Simulation summary

With r2SCAN, we obtain for CaNi₂Ge₂ [#139] a shear elastic modulus of 45 GPa and a Young's modulus E of 117 GPa.

Calculations on SbSiSe [#12] with r2SCAN+rVV10 yield a shear elastic modulus of 16 GPa and a Young's modulus E of 39 GPa.

Calculations on CaZn₂P₂ [#164] with r2SCAN yield a shear elastic modulus of 51 GPa and a Young's modulus E of 124 GPa.

Calculations on SrMnSeO₆ [#149] with r2SCAN+U yield a shear elastic modulus of 59 GPa and a Young's modulus E of 152 GPa.

Calculations on beta-BiFeO₃ with r2SCAN+U yield a shear elastic modulus of 76 GPa and a Young's modulus E of 200 GPa.

With r2SCAN+U, we obtain for BaNi₃V₂O₈(OH)₂ [#166] a shear elastic modulus of 41 GPa and a Young's modulus E of 108 GPa.

With r2SCAN, we obtain for ScZr₉Al₂ [#123] a shear elastic modulus of 48 GPa and a Young's modulus E of 122 GPa.

With r2SCAN+rVV10, we obtain for Hg₃BeTe₄ [#215] a shear elastic modulus of 17 GPa and a Young's modulus E of 46 GPa.

Calculations on L21 Co₂VAl with r2SCAN yield a shear elastic modulus of 122 GPa and a Young's modulus E of 306 GPa.

Calculations on Pr₃Co₃Ga [#63] with PBEsol yield a shear elastic modulus of 19 GPa and a Young's modulus E of 52 GPa.

Calculations on NbFeAl [Amm2] with r2SCAN yield a shear elastic modulus of 99 GPa and a Young's modulus E of 245 GPa.

With r2SCAN+rVV10, we obtain for Hg₂Cd₂ZnTe₅ [#119] a shear elastic modulus of 15 GPa and a Young's modulus E of 40 GPa.

Calculations on Ba₂CuIrO₆ [#87] with r2SCAN yield a shear elastic modulus of 54 GPa and a Young's modulus E of 141 GPa.

With r2SCAN, we obtain for Fe₄Zn₅ [#139] a shear elastic modulus of 50 GPa and a Young's modulus E of 132 GPa.

With r2SCAN+U, we obtain for VB₂O₄ [#15] a shear elastic modulus of 132 GPa and a Young's modulus E of 325 GPa.

With r2SCAN+rVV10, we obtain for BPS₄ [#23] a shear elastic modulus of 10 GPa and a Young's modulus E of 25 GPa.